First-principles data

| Formula | Space group | System | Functional | Remark | Result |
|---|---|---|---|---|---|
| clean Ir(111) | - | ordered monolayer of the phosphonic acid C2H7O3P (R-PO(OH)2 → RPO3H* + ½ H2, R = ethyl), 4.49 molecules per nm², 2 per cell | rev-vdW-DF2 | not checked against measurements; a thicker slab probably binds a little more strongly | average reaction energy per adsorbate (uncoated surface and gas as reference, negative = favourable) -1.37 eV; grafting energy per unit area from the vapour onto the ungrafted surface (negative = favourable) -6.2 eV/nm² |
| WCl5 on chlorine-terminated monoclinic HfO2(-111) with terminal and bridging Cl densities of 2.3 and 6.9 per nm² | - | coverage 0.76 per nm², intact | r²SCAN+rVV10 | - | q_ads (Bader, net) -0.08 e; adsorption-induced vacuum level shift 0.56 eV; unsigned net spin moment of the adsorbate by Hirshfeld population analysis 0.99 μB |
| (111) facet of In2O3 in the bixbyite structure, hydroxylated to 3.4 bridging OH per nm² | - | Ga atom (in C4H10Ga; bonded to 2 C, and to 2 O of the surface) of the adsorbed product of the step O-H* + GaEt3 → O-GaEt2* + C2H6, coverage 0.56 per nm² | r²SCAN+rVV10 | the product may have lower forms | d_min(Ga–C) 1.97 Å; max. Ga-C bond distance 1.98 Å; shortest Ga(adsorbate)–O(surface) bond length 1.93 Å; longest Ga–O(surf) bond length 1.97 Å; Δz above the uppermost heavy atom of the adsorbate-free surface 1.4 Å |
| amorphous In-Ga oxide (In:Ga = 2:1) | - | O atom (bonded to 4 In at 2.12 to 2.33 Å), defect-free, quenched sample 8 | HSE06 on r²SCAN geometries | such values missed their lab check; a learned potential made the glass | ¹⁷O NMR quadrupolar coupling parameter C_Q 2.09 MHz |
| adlayer of Cp on Al-terminated D023-ZrAl3(110) | - | 1.47 nm² cell | rev-vdW-DF2 | not checked against measurements | E_form per adsorbate (mean, 4.8 nm⁻², reference states CH4(g), H2(g)) 5.63 eV |
| tetragonal PbTiO3 | #99 | As-on-O substitution (AsO), on the 1b site with 1 Ti neighbours at a mean 1.76 Å | r2SCAN | - | Q_Bader(As), q = +7 2.47 e |
| 2H-MoS2 | #194 | Ta–N defect pair (TaMo–NS), 2H polytype, at the measured lattice, charge -1, Cs symmetry | PBEsol | - | mean separation of the defect's nitrogen atom from 2 neighbouring molybdenum atoms 2.003 Å |
| the product complex of the gas-phase protolysis ScCp2Cl + HI → ScCpClI + CpH | - | singlet | ωB97X-D3(BJ) | - | Sc-C bond length (bond that breaks during the reaction) 2.73 Å; Mayer bond order of the Sc–C bond broken in the reaction 0.68; H-I bond length (bond that breaks during the reaction) 3.39 Å; Mayer bond order of the H–I bond broken in the reaction 0.00; scandium–iodine distance for the bond that the reaction forms 2.71 Å; Mayer bond order for the scandium–iodine bond established in the course of the reaction 0.98 |
| rutile GeO2 | #136 | W-on-Ge substitution (WGe), charge +1, spin 1/2, about D2h symmetry, nucleus: W with 6 O at 1.92 to 1.94 Å, part of the defect and with the most spin | DD-PBE0 on HSE06 geometries | transition-metal guests' couplings missed their lab check; the orbital term is left out, and may be large; the isotropic part lacks core polarization | axial part b of the tungsten-183 hyperfine interaction (A∥ = a_iso + 2b) -33.9 MHz |
| Rh(C2H4)2(acac) adsorbed on Rh(111) precovered with 10.2 O per nm² | - | 1.57 nm² cell, acac: acetylacetonate | rev-vdW-DF2 | includes a transfer of charge that depends on the cell, and is probably overstated | total net Bader charge summed over the adsorbate atoms 0.65 e; adsorbate-induced work function change -1.35 eV; highest harmonic wavenumber of the adsorbate 3141 cm-1 |
| the reaction Si3H8* → SiH3SiHSiH3* + H* on Si-terminated CoSi2(111) precovered with 3.4 (EtCp) per nm² | - | 1.49 nm² cell | RPBE//rev-vdW-DF2 | the layer has a lower arrangement that the search missed | transition-state energy relative to the gas-phase reactant 3.46 eV |
| polar orthorhombic (Pca21) HfO2 with Al on 12.5% of the cation sites and compensating vacancies on 3.12% of the O sites | - | clamped to the polar phase's (001) plane at 0% biaxial strain, in its own lowest orientation, one quasi-random Hf28Al4O62 cell | PBEsol | not checked against measurements; a more distorted form of the stress-free polar phase is lower | energy relative to the polar o-phase (Pca2_1) film 0.0 meV per formula unit |